First-principles data

Ba2YWO6 (space group Fm-3m)
functional: r2SCAN meta-GGA
volume: 14.8 Å³ per atom

beta-Pb3(PO4)2 (space group R-3m)
functional: HSE06 hybrid DFT
theoretical energy gap: 4.59 eV

tetragonal Mn6Zn2N (space group I4/mmm, tetragonal)
functional: r2SCAN meta-GGA
formation energy per atom: -0.20 eV/atom

TmNiBe2 (space group R-3m)
functional: DFT (PBE)
formation energy per atom: -0.25 eV/atom

cubic Pd3In (space group Pm-3m, cubic)
functional: DFT (PBE)
magnetic moment per atom: 0.00 μB/atom

tetragonal thallium dilead pentabromide (space group I4/mcm, tetragonal)
functional: HSE06 hybrid DFT
theoretical smallest valence-to-conduction band separation at the same k-point: 3.77 eV

orthorhombic CsRbSe3 (space group Cmc21, orthorhombic)
functional: HSE06 hybrid DFT
theoretical smallest valence-to-conduction band separation at the same k-point: 1.79 eV

rhombohedral Ba2Be2HfO6 (space group R-3m, rhombohedral)
functional: r2SCAN meta-GGA
electronic dielectric permittivity εel (r2SCAN meta-GGA): 3.72

hexagonal KTaSe3 (space group P63mc, hexagonal)
functional: r2SCAN+rVV10
formation energy per atom: -1.08 eV/atom

ThV2O7 (space group P63/mmc)
functional: r2SCAN+U
mass density: 3.22 g/cm³
formation energy ΔEcp relative to the most competing phases: 20 meV atom⁻¹
experiment: ThV2O7 (β, Pnnm): density = 5.15 g/cm³

scheelite europium orthoarsenate, U: 5, valence: 3
functional: r2SCAN+U, with Eu³⁺ and U = 5 eV
r2SCAN+U energy of the highest occupied 4f state: -3.7 eV
position of the lowest unoccupied 4f level (r2SCAN+U): 2.0 eV

tetragonal NbAl4 (space group I4/mmm, tetragonal)
functional: r2SCAN meta-GGA
magnetic moment per atom: 0.00 μB/atom